Compound & Symmetry & Case & Theory & Remark & Substitutional energy [eV] \\
\hline
Ag3In & C2/m & Ga substituting for In, 1 in 8 & PET-OMat-S (machine-learned potential) & - & 0.18 \\
Sr$_2$H$_3$NO$_6$ & P$\bar{6}$2m & barium dopant on a strontium site ($\mathrm{Ba_{Sr}}$), site fraction 1/4 & r2SCAN meta-GGA & - & 0.31 \\
Ti$_2$Pd$_3$Te$_8$Se$_2$ & P3m1 & niobium dopant on a titanium site ($\mathrm{Nb_{Ti}}$) (next to 3 Se and 3 Te), site fraction 1/6 & PET-OMAD-S (machine-learned potential) & doubtful: it includes the strain energy of another functional's geometry & 1.12 \\
orthorhombic CaGe$_2$O$_5$ & - & nickel dopant on a germanium site ($\mathrm{Ni_{Ge}}$) (6-fold site), site fraction 1/8 & r2SCAN meta-GGA & - & 2.89 \\
InAl$_3$P$_3$Sb & R3m & silicon dopant on an aluminum site ($\mathrm{Si_{Al}}$) (next to 4 P), site fraction 1/12 & r²SCAN+D3(BJ)-ATM & - & 2.12 \\
Na$_2$TlInS$_4$ & P2/m & arsenic dopant on a sulfur site ($\mathrm{As_{S}}$) (next to 2 In, 3 Na and 1 Tl), site fraction 1/16 & DFT-LDA & doubtful: it includes the strain energy of another functional's geometry & 2.47 \\
4Hb-TaS$_2$ & - & magnesium dopant on a tantalum site ($\mathrm{Mg_{Ta}}$) (site 1 of 2), site fraction 1/12 & rVV10 & - & 0.45 \\
W$_2$N & P6$_3$/mmc & carbon dopant on a nitrogen site ($\mathrm{C_{N}}$), site fraction 1/8 & r2SCAN meta-GGA & - & 0.77 \\
Ru$_2$Al$_3$ & I4/mmm & sodium dopant on a ruthenium site ($\mathrm{Na_{Ru}}$), site fraction 1/10 & rev-vdW-DF2 & doubtful: it includes the strain energy of another functional's geometry & 3.18 \\
Hf3TiAl8 & R3m & Sc substituting for Ti, 1 in 4 & PET-MAD-S 1.6 (machine-learned potential) & - & -0.31 \\
NbRh & P4/mmm & vanadium dopant on a niobium site, site fraction 1/16 & DFT (PBEsol) & - & 0.16 \\
Sr$_3$MgIn & C2/c & silicon dopant on an indium site ($\mathrm{Si_{In}}$), site fraction 1/6 & PET-MAD-S 1.6 (machine-learned potential) & - & 0.58 \\